Computed values

rhombohedral TlPF$_6$ (space group R$\bar{3}$m, No. 166), +0.8% biaxial strain in the (0001) plane by GGA-PBEsol -> mean clamped-ion dielectric constant 2.252, zero-frequency electronic refractive index (directional average) 1.501, birefringence n$_∥$ − n$_⊥$ relative to the optic axis 0.044, lowest zone-centre optic mode frequency (negative when imaginary) 25.93 1/cm
tetragonal GaCuMg$_2$Te$_4$ (space group I$\bar{4}$2m, No. 121) by GGA-PBEsol -> bulk modulus K 45 GPa
monoclinic TaSrP$_2$O$_8$ (space group C2/m, No. 12) by GGA-PBEsol (remark: without LO-TO splitting) -> highest phonon wavenumber at q = 0 (without LO–TO splitting) 1174 1/cm
monoclinic AlIn$_2$PSb$_2$ (space group Cm, No. 8), at 4 GPa by r2SCAN meta-GGA -> lowest zone-centre optic mode frequency (negative when imaginary) 45.65 1/cm
rhombohedral GaAl$_6$P$_3$As$_4$ (space group R3m, No. 160) by PET-OMat-S (machine-learned potential) -> Voigt–Reuss–Hill shear modulus 42.38 GPa, Young's modulus E in the Hill approximation 106.3 GPa, elastic tensor component C$_{11}$ 136.1 GPa, elastic tensor component C$_{12}$ 43.78 GPa, elastic tensor component C$_{13}$ 35.35 GPa, elastic tensor component C$_{33}$ 146.3 GPa
monoclinic CdPd$_5$ (space group P2/m, No. 10) by HSE06 hybrid DFT -> electronic density of states near the Fermi level (within about 0.4 eV) 0.651 states/eV per atom
trigonal Al$_2$BPAs$_2$ (space group P3m1, No. 156), at 12 GPa by LDA (VWN) -> calculated lowest direct band-gap energy E$_{dir}$ 0.656 eV
K2HfTeO6 (space group Fm-3m), -1.2% uniaxial strain along [001] by r2SCAN meta-GGA -> energy difference ΔE with respect to the unstrained lattice 2.204 meV atom⁻¹, σ$_{uniaxial}$ (tensile > 0) -4.674 GPa